DFT results

At the r2SCAN level, the Σ13 coincidence site lattice (431)[1̄11] symmetric tilt boundary in body-centred cubic W shows a radius of the largest interstitial hole, to the nearest nucleus of 2.10 Å.
At the r2SCAN level, the asymmetric 45.0° grain boundary (4 -4 1)/(-1 -14 10) (Σ99) in fcc Ir shows a radius of the largest empty sphere, measured to the nearest nucleus of 2.32 Å.
At the r2SCAN level, the Σ9 (221)[1-10] symmetric tilt grain boundary in CsCl-type RhAl shows a radius of the largest interstitial hole, to the nearest nucleus of 1.95 Å.
According to r2SCAN, the Σ19 (331)[11̄0] STGB of CsCl-type NiAl (remark: a lower structure may exist) has a radius of the largest interstitial hole, to the nearest nucleus of 1.99 Å.
At the r2SCAN level, the asymmetric 47° (3̄ 7 6̄)/(3̄ 1 6̄) GB in C11b-WSi₂ (remark: a lower structure may exist) shows a radius of the largest empty sphere, measured to the nearest nucleus of 2.19 Å.
At the r2SCAN level, the Σ27 (552)[1-10] symmetric tilt grain boundary in fcc Al shows a radius of the largest interstitial hole, to the nearest nucleus of 2.20 Å.
According to r2SCAN, [11̄00]-tilt (112̄2) symmetric grain boundary in hexagonal close-packed ruthenium has a radius of the largest interstitial hole, to the nearest nucleus of 2.03 Å.
At the r2SCAN level, the (22-41)[1-100] symmetric tilt grain boundary in AlB2-type TiB2 shows a radius of the largest interstitial hole, to the nearest nucleus of 1.92 Å.